DFT results

According to DFT-HSE06, an N vacancy near the interface of HfO2 on GaN(0001) (6.2 Å into the GaN from interface 2, the N face, (000-1), of GaN against HfO2, at a site bonded to 4 Ga) (remark: one site in one model; this method missed its lab check) has a vertical CTL from q = 0 to q = -1 with respect to the GaN VBM of 3.84 eV, an E_relax after vertical transition (0 → -1) of 0.75 eV, a vertical CTL from q = -1 to q = 0 with respect to the GaN VBM of 2.30 eV, an E_relax after vertical transition (-1 → 0) of 0.79 eV and a mass-weighted displacement ΔQ between charge states 0 and -1 of 3.4 amu^½ Å. At the DFT-HSE06 level, gallium vacancy near the heterointerface of pseudomorphic Al0.25Ga0.75N grown on GaN(0001) (depth 1.0 Å in GaN, interface 1 = Ga-polar (0001) GaN meeting Al0.25Ga0.75N, 4 N nearest neighbours) (remark: one site in one model; a metastable level; a broken-symmetry spin state; this method missed its lab check) shows a vertical CTL from q = +1 to q = 0 with respect to the GaN VBM of 1.06 eV, an E_relax after vertical transition (+1 → 0) of 0.36 eV, a vertical CTL from q = 0 to q = +1 with respect to the GaN VBM of 0.29 eV, an E_relax after vertical transition (0 → +1) of 0.41 eV and a mass-weighted displacement ΔQ between charge states +1 and 0 of 1.6 amu^½ Å. According to DFT-HSE06, V_N near the SiO2/GaN(1-100) interface (4.4 Å into the GaN from interface 1, site bonded to 4 Ga) (remark: one site in one model; a metastable level; this method missed its lab check) has a vertical CTL from q = +3 to q = +2 with respect to the GaN VBM of 1.37 eV, an E_relax after vertical transition (+3 → +2) of 0.94 eV, a vertical CTL from q = +2 to q = +3 with respect to the GaN VBM of -0.41 eV, an E_relax after vertical transition (+2 → +3) of 0.84 eV and a mass-weighted displacement ΔQ between charge states +3 and +2 of 4.1 amu^½ Å. According to DFT-HSE06, an N vacancy near the interface of pseudomorphic Al0.5Ga0.5N on GaN(0001) (depth 6.1 Å in GaN, interface 2 = N-polar (000-1) GaN meeting Al0.5Ga0.5N, 4 Ga nearest neighbours) (remark: one site in one model; this method missed its lab check) has a vertical CTL from q = +1 to q = 0 with respect to the GaN VBM of 3.73 eV, an E_relax after vertical transition (+1 → 0) of 0.63 eV, a vertical CTL from q = 0 to q = +1 with respect to the GaN VBM of 2.29 eV, an E_relax after vertical transition (0 → +1) of 0.81 eV and a mass-weighted displacement ΔQ between charge states +1 and 0 of 3.2 amu^½ Å.